Simulation summary

compound  space group  case  method  N↑ − N↓ in the atom's Voronoi cell [electrons]
diamond (C)  -  B_{C}–O_{C} complex, charge 0, spin 1/2, about Cs symmetry, nucleus: C with 4 C at 1.53 to 1.54 Å, 3.71 Å from the atom with the most spin, mean of 2 alike  r2SCAN on HSE06 geometries  0.011
hexagonal La2O3  P-3m1  Ni on La's site, charge -2, spin 1/2, about C1 symmetry, nucleus: Ni with 3 O at 1.94 to 2.10 Å and 2 La at 3.00 to 3.02 Å, part of the defect and with the most spin  PBEsol on HSE06 geometries  0.861